Calculated properties

Calculations on a surface W atom (bonded to 10 W, and to Al of the adsorbate; level with the adsorbate-free surface's top heavy atom; one of 4 alike) beside the adsorbed product of the step AlMe2* → AlMe* + Me* (earlier: AlMe3 monomer dissociates at its bond to Me) on adsorbate-free W (110) facet (coverage 0.88 per nm²) with r²SCAN+rVV10 (remark: the product may have lower forms) yield a minimum W–W bond length of 2.66 Å, a largest bond length d(W–W) of 3.26 Å and a W–Al(ads) bond length of 2.64 Å.